Computed values

formula	space group	case	theory	remark	result
orthorhombic Si$_2$GeO$_6$	C222, no. 21	-	GLLB-SC	doubtful	directional harmonic mean hole mass ⟨1/m$_h$*⟩⁻¹ 3.426 mₑ
cubic Al$_4$SbAs$_3$	P$\bar{4}$3m, no. 215	-	PBEsol	-	compression modulus 63 GPa
rhombohedral LiAuF$_6$	R$\bar{3}$, no. 148	+0.8% biaxial strain in the (0001) plane	r2SCAN	-	energy relative to the unstrained structure 0.158 meV/atom; average in-plane stress (σ$_{xx}$ + σ$_{yy}$)/2 (tensile > 0) 0.245 GPa
gamma-Zn$_3$P$_2$O$_8$	-	-	HSE06	-	calculated direct band gap 5.707 eV